Ni2Pd [Immm], (011) facet by DFT-r2SCAN -> specific surface energy 2.0 J/m^2
Ti4AlC2 [Cmcm], (023) facet by DFT-r2SCAN -> specific surface energy 2.2 J/m^2
ZrRhCu [P4/nmm], (110) facet by DFT-r2SCAN -> specific surface energy 1.6 J/m^2
chalcopyrite ZnSnAs2 [I-42d], (001) surface by r2SCAN+rVV10 -> specific surface energy 0.9 J/m^2